With r2SCAN, we obtain for Pd6InSnB (#216) a bulk modulus B of 161 GPa. Calculations on CsY12Bi9Te6 (#162) with r2SCAN+rVV10 yield a bulk modulus B of 25 GPa. Calculations on Ba2Sr6YbS9 (#162) with r2SCAN+rVV10 yield a bulk modulus B of 53 GPa. With r2SCAN, we obtain for zinc tin phosphide (ZnSnP2) (#115) a bulk modulus B of 75 GPa. Experiment gives ZnSnP2 (chalcopyrite, I-42d) a bulk modulus of 69.4 GPa (298 K).